| formula | case | functional | remark | ΔE_rxn per molecule (vs uncoated surface + gas, negative if favourable) [eV] | ΔE_rxn per unit area (vs uncoated surface + gas, negative if exothermic) [eV/nm²] | φ (uncoated substrate) [eV] |
|---|---|---|---|---|---|---|
| pristine (110) facet of W | ordered monolayer of the phosphonic acid C8H19O3P (R-PO(OH)2 → RPO3H* + ½ H2, R = octyl), 3.54 molecules per nm², 1 per cell | rev-vdW-DF2 | not checked against measurements | -3.26 | -11.5 | 5.06 |